First-principles data

triclinic NaCuSc2Cl8 (P-1) | r²SCAN+rVV10 shifted to the HSE06 gap | principal refractive index at 589 nm (axis close to the bc-plane normal): 1.79 | refractive index at 589 nm approximately along c*: 1.87 | index of refraction at 12° to the b-axis for a wavelength of 589 nm: 1.99